ligand-exchange intermediate for BBr3(g) + BCl3(g) → BBr2Cl(g) + BBrCl2(g), singlet spin state, old bonds retained alongside the new
functional: ωB97X-D3(BJ)
S − S(separated reactants) at 298 K and 1 bar: -154.7 J/(mol K)
q_Hirshfeld (first reactant fragment): 0.00 e